DFT results

With r²SCAN, we obtain for AlN (P63mc) (wurtzite structure, in tension along [2-1-13], other stresses relaxed) a lowest phonon frequency (over a small supercell's wavevectors without the translations, negative if imaginary, at 22.5% tensile strain) of 2.46 THz.
With RPBE on rescaled rev-vdW-DF2 geometries, we obtain for P in place of one Ti atom in the top plane of the Si/Ti-terminated C54-TiSi2(131) surface (axes a < b < c) (remark: the same calculation in rev-vdW-DF2 missed its lab check on pure metals; metastable, as the impurity lies lower away from the site) a substitution energy (P taken from gaseous PH3 minus 3/2 H2, Ti returned to solid Ti) of 1.26 eV and a segregation energy (from the like site 4.6 Å deep, negative if this site is favored) of -2.47 eV.
Calculations on an In atom (bonded to 5 O; 3.85 Å from the defect) at an O vacancy holding one H (charge +1; as H on metal; the missing O was bonded to 2 Ga and 1 Zn; nearest metals Ga at 1.8 Å, Ga at 2.1 Å, Zn at 2.7 Å, In at 3.6 Å and In at 3.9 Å) in amorphous InGaZnO4 of low density (5.24 g/cm³) with HSE06 on r2SCAN geometries (remark: such values missed their lab check, which had only other elements; a learned potential made the glass) yield a quadrupole coupling C_Q of ¹¹⁵In of -225 MHz.
With PBEsol on HSE06 geometries, we obtain for an oxygen vacancy (V_{O}) in sinoite (disilicon dinitride oxide) (spin-1/2 center with charge +1, near-Cs symmetry) (remark: this charge is never the stable one) a net spin on all the N atoms of 0.36 electrons, a net spin on all the O atoms of 0.04 electrons and a net spin on all the Si atoms of 0.60 electrons.
With harmonic transition-state theory on r2SCAN+rVV10//rev-vdW-DF2, we obtain for the surface reaction H2O(ads) + O(ads) → 2 OH(ads) on Al/Sc-terminated Al3Sc(111) (remark: the same calculation in rev-vdW-DF2 missed its lab check on barriers) a log10 of the forward rate constant in s⁻¹ (200 °C, per site at unit coverages) of 7.7, a log10 of the forward rate constant in s⁻¹ (300 °C, per site at unit coverages) of 8.5, a log10 of the forward rate constant in s⁻¹ (400 °C, per site at unit coverages) of 9.0 and a log10 of the backward rate constant in s⁻¹ (300 °C, per site at unit coverages) of 8.6.
With r2SCAN+rVV10, we obtain for tetragonal (P42/nmc) Hf0.5Zr0.5O2 (clamped to the polar phase's (011) plane at -1% biaxial strain, in its own lowest orientation, one quasi-random Hf16Zr16O64 cell) (remark: this method missed its lab check; functionals disagree widely) a mean static permittivity (at fixed strain) of 79.4, a static permittivity normal to the film (at fixed strain, with its fourfold axis in the film's plane) of 168.5, a lowest principal static permittivity (at fixed strain) of 17.6, a middle principal static permittivity (at fixed strain) of 52.3 and a highest principal static permittivity (at fixed strain) of 168.5.
With ωB97M-V//ωB97X-D3(BJ), we obtain for the gas-phase dissociation POF⁻ → PO + F⁻ (remark: not checked against measurements) a dissociation energy at 0 K of 3.02 eV.
Calculations on an O atom (bonded to 3 In and 1 Zn; 3.57 Å from the defect) at interstitial H (charge -1; as a hydroxyl; nearest metals Zn at 2.2 Å, In at 2.4 Å, In at 2.6 Å, In at 2.7 Å and Ga at 3.0 Å) in a-InGaZnO (In:Ga:Zn = 3:1:2) with LAK on r2SCAN geometries (remark: such values missed their lab check; a learned potential made the glass; metals trap two of the electrons, and in HSE06 such forms are almost never as stable as charge +1) yield a quadrupole coupling C_Q of ¹⁷O of 2.36 MHz.
With collision-limit rate theory on r2SCAN-D4//ωB97X-D3(BJ), we obtain for the gas-phase ligand exchange Cu(P(CH3)3)Cp + AlH3 → CuH(P(CH3)3) + AlH2Cp (remark: not checked against measurements; no saddle was found, and the real rate may be far lower; one step's saddle wasn't found in DFT) a log10 of an upper bound on the rate constant in cm³ molecule⁻¹ s⁻¹ (100 °C, high-pressure limit) of -13.8, a log10 of an upper bound on the rate constant in cm³ molecule⁻¹ s⁻¹ (200 °C, high-pressure limit) of -12.6, a log10 of an upper bound on the rate constant in cm³ molecule⁻¹ s⁻¹ (300 °C, high-pressure limit) of -11.8 and a log10 of an upper bound on the rate constant in cm³ molecule⁻¹ s⁻¹ (400 °C, high-pressure limit) of -11.3.
With RPBE, we obtain for a single copper adatom on Ru(0001) whose surface layer is a quarter Pd (remark: the same calculation in r2SCAN+rVV10 missed its lab check on metal adatoms; the added element's arrangement is assumed) an adsorption energy from the free atom (negative if bound) of -2.742 eV.
With r2SCAN on r2SCAN+rVV10 cells, we obtain for glassy Si3N4 (remark: a learned potential made the glass) a theoretical gap with tail states of 3.44 eV.
With r²SCAN, we obtain for an O atom (bonded to 2 In and 1 Ga; 2.84 Å from the defect) at interstitial H (charge -1; as H on metal; nearest metals In at 1.8 Å, In at 2.1 Å, Ga at 2.9 Å, In at 3.6 Å and In at 3.7 Å) in a-InGaZnO (In:Ga:Zn = 10:1:1) (remark: such values missed their lab check; a learned potential made the glass; usually not the lowest form at this charge) a quadrupole coupling C_Q of ¹⁷O of 5.19 MHz and a field-gradient asymmetry η of 0.23.
With GGA-PBEsol, we obtain for the Σ9 (111)/(-1-15)[1-10] asymmetric tilt grain boundary in diamond-cubic Si (remark: from thin grains and few k-points, so it can be tenths of an eV off) a highest occupied level relative to the bulk valence band maximum of -0.10 eV and a lowest empty level relative to the bulk conduction band minimum of 0.04 eV.
Calculations on the reaction TiCl2* + F* + SiCl4(g) → TiCl3* + SiFCl3(g) at a top Ti atom (originally bonded to 4 O and 2 F) on fluorinated anatase TiO2(101), with 10.3 F per nm² (1.16 nm² cell) with rev-vdW-DF2//r2SCAN+rVV10 (remark: not checked against measurements; a state may be metastable) yield a reaction energy of the ligand's uptake of 0.86 eV.
With r2SCAN+rVV10, we obtain for dimethylbis(methylcyclopentadienyl)hafnium adsorbed on methylated amorphous SiO2 (a model of SiOCH), with 2.8 Si-CH3 and 1.4 OH per nm² (1.45 nm² cell) (remark: one patch of a glass that a learned potential made; the slab may have a lower form) a change in the cell's dipole moment on adsorption (positive if its positive end points outward) of -0.03 e Å, a zero-point correction to the adsorption energy of 0.03 eV and a harmonic entropy of adsorption (250 °C, 1 bar) of -188 J/(mol K).
With BEEF-vdW on rev-vdW-DF2 geometries, we obtain for an ordered monolayer of the carboxylic acid C5H10O2 (R-COOH → RCOO* + ½ H2, R = butyl) on clean TiN(100) surface (remark: not checked against measurements; a small difference, which magnifies errors) a reaction energy per added molecule (on going from 3.20 to 3.74 per nm², negative if favourable) of -2.6 eV and a reaction energy per added molecule (on going from 3.74 to 4.48 per nm², negative if favourable) of -2.4 eV.
Calculations on hydrogen interstitial migration in vanadium mononitride (P-6m2) (tunneling neglected, along the fastest direction [001], p(H2) = 1 bar, assuming a dilute solution and no compound formation) with RPBE + harmonic transition-state theory on rescaled r2SCAN geometries and vibrations (remark: not checked against measurements) yield a log10 of the permeability in atoms/(m s) (100 °C) of -6.1, a log10 of the permeability in atoms/(m s) (400 °C) of 5.5 and a log10 of the permeability in atoms/(m s) (800 °C) of 10.8.
Calculations on TaCoB2 (Pnma) (r2SCAN-optimized geometry with lattice parameters b < a < c) with HSE06 yield a ballistic conductance per area (across the (111) plane) of 0.203 ×10¹⁵ S/m².
With transition-state theory on HSE06-D3(BJ)//r2SCAN+rVV10, we obtain for the reaction C3H7O* + H* → iPrOH at a full inhibitor layer of isopropanol (bound by iPrOH + OH* → C3H7O* + H2O; 5.0 per nm²) on amorphous HfO2 film surface with an areal OH density of 6.7/nm² (cell footprint 1.19 nm²) (remark: r2SCAN+rVV10 missed its lab check on layers' densities and losses; one patch of a glass that a learned potential made) a Arrhenius activation energy of the forward reaction (250 °C) of 0.50 eV, a log10 of the rate constant of the forward reaction in s⁻¹ (250 °C) of 8.5, a log10 of the reverse rate constant in s⁻¹ (250 °C) of 9.9, a Arrhenius activation energy of desorption of the gaseous product (250 °C) of 0.85 eV and a log10 of the rate constant of desorption of the gaseous product in s⁻¹ (250 °C) of 9.4.
Calculations on the gas-phase protolysis Ni(tmeda)Cl2 + HI → Ni(tmeda)ClI + HCl (tmeda: tetramethylethylenediamine) with PBE0-D3(BJ)//ωB97X-D3(BJ) (remark: the same calculation in ωB97M-V missed its lab check on activation energies; the saddle lies below the separated products) yield an activation enthalpy at 298 K (from separated reactants, triplet path) of -20.3 kJ/mol.
With LAK on r2SCAN geometries, we obtain for a Zn atom (bonded to 4 O; to 5 O without the defect; 2.66 Å from the defect) at an O vacancy holding two H (charge +2; as one H on metal and a hydroxyl; the missing O was bonded to 4 In; nearest metals In at 1.9 Å, In at 2.2 Å, In at 2.3 Å, In at 2.3 Å and Zn at 3.5 Å) in a-In-Zn-O (cation ratio In:Zn = 1:1) (remark: such values missed their lab check; a learned potential made the glass) a quadrupole coupling C_Q of ⁶⁷Zn of -26.8 MHz.
Calculations on the gas-phase reaction Co(MeCp)(C4H6) → Co(C4H6) + MeCp (C4H6: butadiene) with ωB97M-V//PBE0-D3(BJ) (remark: not checked against measurements; unsure, as CCSD(T) disagrees; a ground state's spin is unsure) yield a bond dissociation enthalpy at 298 K of 376.5 kJ/mol, a Gibbs energy of reaction at 298 K and 1 bar of 309 kJ/mol, a Gibbs energy of reaction at 500 K and 1 bar of 263 kJ/mol and a Gibbs energy of reaction at 700 K and 1 bar of 217 kJ/mol.
With ωB97M-V//r2SCAN+rVV10, we obtain for SiF2/monolayer MoS2, freestanding (molecular adsorption, coverage 0.72 nm⁻²) (remark: not checked against measurements) an adsorption energy (negative if bound) of -0.26 eV.
With r2SCAN + Boltzmann transport, we obtain for Ni-terminated δ-Ni2Si(100) with a flat, clean surface (cut with its top layer 0.19 Å above the next (Si) layer, primitive surface cell) (remark: this method missed its lab check on pure metals) a diffuseness 1 - p of electron scattering (share of drift momentum lost, 0 if specular) of 0.551, an added resistivity times thickness per surface of a thick film (averaged over current directions) of 12.10 μΩ cm nm, an added resistivity times thickness per surface of a thick film (current along [010]) of 10.85 μΩ cm nm, an added resistivity times thickness per surface of a thick film (current along [001]) of 13.35 μΩ cm nm, a diffuseness 1 - p of electron scattering (share of drift momentum lost, 0 if specular) (before relaxation) of 0.521 and an added resistivity times thickness per surface of a thick film (if it were fully diffuse) of 21.97 μΩ cm nm.